According to DFT-PBEsol, HfTiN [C2/m] has a density of states within about 0.2 eV of the Fermi level of 0.671 states/eV per atom, a shear modulus (Hill average) of 92.47 GPa, a Young's modulus (Hill average) of 237.6 GPa, a Poisson's ratio (Hill average) of 0.284, a longitudinal speed of sound in a polycrystal of 5.611 km/s and a transverse speed of sound in a polycrystal of 3.079 km/s.

At the DFT-HSE06 level, a (110) film of IrNiCuAl (about 8 Å thick) shows a density of states within about 0.2 eV of the Fermi level of 0.357 states/eV per atom.

According to DFT-PBEsol, a (11-20)-oriented surface of rhombohedral Sc2Y3 [R-3m, no. 166] (3.4 Å film) has a density of states within about 0.2 eV of the Fermi level of 2.551 states/eV per atom.

At the DFT-HSE06 level, a (1 0 0)-oriented surface of tetragonal B2RuTi2 [P4/mbm, no. 127] (11.6 Å film) shows a density of states within about 0.2 eV of the Fermi level of 0.397 states/eV per atom.

According to DFT-PBEsol, a (11-20)-oriented surface of rhombohedral Ni4Pt3 [R-3m, no. 166] (6.6 Å film) has a density of states within about 0.2 eV of the Fermi level of 1.774 states/eV per atom, a spin polarisation near the Fermi level of -50.24 % and a largest spin moment on one atom of 0.840 μB.

According to DFT-r2SCAN, a (1 1 0)-oriented surface of tetragonal Ni3Ti5 [P4/mmm, no. 123] (4.2 Å film) has a density of states within about 0.2 eV of the Fermi level of 1.011 states/eV per atom.

At the DFT-PBEsol level, a (1 1 0)-oriented surface of tetragonal CuRh3Sc4 [P4/mmm, no. 123] (6.7 Å film) (remark: doubtful) shows a density of states within about 0.2 eV of the Fermi level of 0.600 states/eV per atom.

At the r²SCAN+rVV10 level, the (11-20) surface of NiCuSn2 [P-3m1] (8.0 Å film) shows a density of states within about 0.2 eV of the Fermi level of 0.610 states/eV per atom.